First-principles data

## K$_{3}$SbSeTe$_{3}$ (10$\bar{1}$1) surface in R3m, #160
r2SCAN+rVV10 results
surface energy σ: 0.33 J/m2

## GaSnSb in P63/mmc, (11-23) surface
r2SCAN+rVV10 results
surface energy σ: 0.75 J/m2

## Ge$_{2}$NbO$_{6}$ in P2$_{1}$/c, #14
r²SCAN results
ΔE$_{f}$: -2.10 eV/atom

## BaHg3Sc2Ru2O12 in Pn-3
r2SCAN+rVV10 results
ΔE$_{f}$: -1.86 eV/atom

## ZnNbF6 in P21/c
r²SCAN results
ΔE$_{f}$: -2.99 eV/atom

## SrBr2Cl4 in Cmce
r2SCAN+rVV10 results
bulk modulus B$_{0}$: 24 GPa

## BaBiCuF7 in Pc
r²SCAN results
remark: the magnetic order is undecided
largest site-resolved magnetic moment: 0.77 Bohr magnetons
magnetization: 0.00 T
energy by which FM order is favored over the best competing order: 0.0 meV per magnetic atom

## Ca$_{3}$O$_{5}$Ti in R$\bar{3}$m, #166
r²SCAN results
atomic volume: 14.5 Å3/atom